[GGA-PBEsol] magnesium- and hafnium-codoped wurtzite AlN, with 16.7% and 16.7% of cation sites occupied, respectively, uniform switching path through layered-hexagonal, (0001) film, ε_biax = +1%, one quasirandom Al32Mg8Hf8N48 cell (remark: not checked against measurements): activation barrier for ferroelectric switching = 161.9 meV per formula unit, end-point energy difference of the switching path (final minus initial) at fixed dopant arrangement = -6.3 meV per formula unit, c-axis spontaneous polarization, half the polarization change on switching = 108.4 μC/cm²
[r2SCAN+rVV10//rev-vdW-DF2] H2 adsorbed on η2-CuAl(001) terminated by Al and Cu (axes b < c < a) (remark: the same calculation in rev-vdW-DF2 missed its lab check): adsorption energy E_ads (negative = bound) = -0.05 eV
[r2SCAN+rVV10] α-cristobalite SiO2(101) surface with 4.9 single silanol groups per nm², band of the bend of OH bonded to Hf and Zr (one mode per cell) at the reacting site after the step Zr-O-H* + Hf(NMe2)4 → Zr-O-Hf(NMe2)3* + HNMe2 (earlier: ZrCl4 binds at O-H and loses Cl as HCl, then H2O replaces the grafted group's Cl with OH, releasing HCl (three times)), computational cell 1.6 nm² in area (remark: not checked against measurements; the product may have lower forms): infrared band strength per cell for out-of-plane polarisation = 40 km/mol
[r2SCAN ΔSCF] a-Ga-Zn-O (cation ratio Ga:Zn = 1:2), Ga atom (neighbours O at 1.86, 1.89, 2.07 and 2.10 Å; H at 1.67 Å; nearest metal Zn at 2.83 Å; 1.67 Å from the defect) at an O vacancy holding one H (charge +1; as H on metal; the missing O was bonded to 1 Ga and 3 Zn; nearest metals Ga at 1.9 Å, Zn at 2.0 Å, Zn at 2.5 Å, Zn at 2.6 Å and Zn at 3.5 Å) (remark: not checked against measurements; a learned potential made the glass; without the cell's charged background, about 0.2 eV higher per unit of positive charge): E_B(Ga 2p) − ⟨E_B(Ga 2p, defect-free film)⟩ = 0.24 eV
[r2SCAN+rVV10] amorphous InGaZnO4 surface with 6.9 OH groups per nm², band of the O-H stretch of weakly hydrogen-bonded OH bonded to Ga and In (one mode per cell) at the reacting site after the step O-H* + O-Si(SiCl3)Cl2* → (O)2Si(SiCl3)Cl* + HCl (earlier: Si2Cl6 binds at O-H and loses Cl as HCl; SiCl3 = trichlorosilyl), computational cell 1.2 nm² in area (remark: such values missed their lab check in r2SCAN+rVV10; one small patch, and a learned potential made the glass; the product may have lower forms; rough for a hydrogen-bonded group): anharmonic wavenumber estimated from a Morse potential = 3523 cm⁻¹
[r2SCAN molecular dynamics] initially clean Cu(110) with 5.6 N atoms added per nm², recoil ejection of N from the surface, outermost N atom with 4 N-Cu bonds to the surface, 5.747 eV recoil along the outward surface normal, 0.72 nm² cell, 0 K, single trajectory: force pulling the N atom back toward the surface at 104.04 fs = 0.12 eV/Å
[optB88-vdW//rev-vdW-DF2] SiH3Cl(a) → SiH2Cl(a) + H(a) on Si-terminated NiSi2(111) predosed to a coverage of 9.5 Cl atoms/nm², slab area 1.15 × 10⁻¹⁴ cm² per cell (remark: not checked against measurements; the surface itself rearranges; the layer rearranges into a higher form than its reference, and a lower one may exist): energy of reaction with all species adsorbed separately = 0.71 eV
[LAK on r2SCAN geometries] amorphous Ga-Zn oxide (Ga:Zn = 1:5), Zn atom (bonded to 4 O; 3.49 Å from the defect) at interstitial H (charge -1; as a hydroxyl; nearest metals Zn at 2.4 Å, Zn at 2.6 Å, Zn at 2.7 Å, Zn at 2.7 Å and Zn at 2.7 Å) (remark: such values missed their lab check; a learned potential made the glass; metals trap two of the electrons, and in HSE06 such forms are almost never as stable as charge +1; includes a lasting rearrangement of the glass): nuclear quadrupole coupling constant C_Q of ⁶⁷Zn = 38.1 MHz